HfZrO4 (I41/a) was studied in GGA-PBE (remark: doubtful: it includes the strain energy of another functional's geometry), where its energy relative to the Pmmn structure equals -0.87 meV/atom.